First-principles data

| Compound | Symmetry | Case | Method | Remark | Specific surface energy [J/m^2] |
|---|---|---|---|---|---|
| Ti2RuRh(1 1 0) surface | Fm-3m | 8.6 Å film | DFT-r2SCAN | - | 2.1 |
| IrRh4(1 1 0) surface | I4/m | 12.7 Å film | DFT-PBEsol | - | 3.0 |
| Hf2RuSi2(1 0 0) surface | P4/mbm | 12.5 Å film | DFT-HSE06 | doubtful: it includes the strain energy of another functional's geometry | 2.5 |
| MgZn2-type YRu2(10-10) surface | - | 9.0 Å film | DFT-PBEsol | - | 2.1 |
| Ca2C2At(0 1 0) surface | C2/c | 8.5 Å film | PET-MAD-S 1.6 (machine-learned potential) | - | 0.7 |
| Ag2Zn8Ga(0 0 1) surface | C2/m | 6.3 Å film | DFT-r2SCAN | - | 1.0 |
| orthorhombic PtSi | Pnma | (001) surface, 11.8 Å film | r2SCAN+rVV10 | doubtful: it includes the strain energy of another functional's geometry | 1.9 |
| Sc2IrCo | Fm-3m | (110) surface, 8.9 Å film | DFT-HSE06 | doubtful: it includes the strain energy of another functional's geometry | 1.9 |
| ordered HgS0.5Se0.5(1 1 0) surface | I-42d | 12.7 Å film | DFT (LDA) | doubtful: it includes the strain energy of another functional's geometry | 0.3 |
| InGeTe3(0 1 0) surface | P2_1/m | 8.5 Å film | vdW-DF3-opt1 | doubtful: it includes the strain energy of another functional's geometry | 0.4 |
| LaYBC2(1 0 0) surface | I4mm | 7.5 Å film | HSE12 | doubtful: it includes the strain energy of another functional's geometry | 1.4 |
| Sc3SnO | P4/mbm | (100) surface, 12.3 Å film | optB86b-vdW | doubtful: it includes the strain energy of another functional's geometry | 1.5 |
| barium oxide (BaO) | P6_3/mmc | (10-10) facet, 7.8 Å film | r2SCAN+D3(BJ)-ATM | - | 0.6 |
| TaPt5(1 0 0) surface | Cmmm | 9.8 Å film | DFT-HSE06 | doubtful: it includes the strain energy of another functional's geometry | 2.4 |
| AuAl(0 1 0) surface | Pnma | 5.3 Å film | DFT-r2SCAN | - | 1.1 |
| In4P2AsSb | P3m1 | (11-20) surface, 6.4 Å film | DFT-PBEsol | - | 0.5 |
| Sc3CoAg2 | Cmmm | (010) surface, 13.7 Å film | SevenNet-l3i5 (machine-learned potential) | - | 1.0 |
| Na2MgSnSe4 | I-4 | (100) surface, 17.2 Å film | DFT (LDA) | doubtful: it includes the strain energy of another functional's geometry | 0.4 |
| In3Ga2As3Sb2(1 0 0) surface | Imm2 | 8.6 Å film | DFT (LDA) | doubtful: it includes the strain energy of another functional's geometry | 0.6 |
| TaVN(11-20) surface | P3m1 | 6.0 Å film | DFT-PBEsol | - | 3.2 |
| GaSn2Sb(1 1 0) surface | I-42d | 11.2 Å film | MACE-MPA-0 (machine-learned potential) | - | 0.4 |
| Ti3Ru3Ni2Al2(0 1 0) surface | Amm2 | 8.3 Å film | vdW-DF2 | doubtful: it includes the strain energy of another functional's geometry | 1.6 |
| La2Fe3(10-10) surface | P-3m1 | 7.0 Å film | HISS | doubtful: it includes the strain energy of another functional's geometry | 1.1 |
| CsYbS2(11-20) surface | R-3m | 7.9 Å film | SCAN+rVV10 | doubtful: it includes the strain energy of another functional's geometry | 0.6 |